Computed values

Ir2CuZn5 (I4/mmm, No. 139), at the lattice parameters of Ni2CuZn5
functional: vdW-DF-cx
calculated energy band gap: 0.00 eV

BaSrMgP2 (Cmc2_1, No. 36)
functional: DFT-PBEsol
hole eff. mass (directional harmonic avg.): 0.420 m0
isotropic shear modulus μ (Hill approximation): 27.99 GPa
E_VRH: 69.40 GPa
Poisson's ratio from the Hill-averaged bulk and shear moduli: 0.240
longitudinal acoustic velocity (polycrystalline average): 4.678 km/s

Ba5In (P4/mmm), +1.2% biaxial strain in the (100) plane
functional: HSE12
remark: without LO-TO splitting
highest-frequency Γ mode without LO–TO splitting: 78 cm^-1

Mg2SnSiN4 (I-42m, No. 121), under 20 GPa
functional: DFT-PBEsol
lowest ω_opt(Γ) (< 0 if imaginary): 191.9 cm^-1
mean phonon thermal conductivity κ_ph at a temperature of 300 K: 53.31 W/(m·K)
lattice thermal conductivity κ_⊥ (normal to c) at 300 K: 58.71 W/(m·K)
lattice contribution to the c-axis thermal conductivity at 300 K: 42.53 W/(m·K)
lattice thermal conductivity (κ_xx + κ_yy + κ_zz)/3 at 300 K with one isotope per element: 59.59 W/(m·K)

Zn4S2SeTe (I-42m, No. 121)
functional: DFT (LDA)
lowest ω_opt(Γ) (< 0 if imaginary): 74.88 cm^-1

CuCdHgAs2O8 (P1)
functional: B3LYP
total magnetic moment per atom: 0.08 Bohr magnetons per atom

Ac2S2Te (P-3m1, No. 164)
functional: MACE-MPA-0+D3(BJ) (machine-learned potential)
average volume per atom: 31.4 A^3/atom

CuZrSe2 (P-3m1, No. 164), at the lattice parameters of LiZrSe2
functional: optB88-vdW
near-Fermi-level density of states (DOS, window half-width ≈ 0.2 eV): 0.463 states/eV per atom
mean Fermi velocity ⟨v_F⟩: 4.525 10⁵ m/s

Au2HgSnSeTe3 (Cm, No. 8)
functional: DFT-r2SCAN
average volume per atom: 31.6 A^3/atom

KBaSeI (P4/mmm, No. 123)
functional: DFT-PBEsol
average volume per atom: 38.0 A^3/atom

Hf3C2N (P-3m1, No. 164)
functional: optB86b-vdW
average volume per atom: 12.1 A^3/atom

Y10PN (P2/m)
functional: DFT-r2SCAN
average volume per atom: 29.3 A^3/atom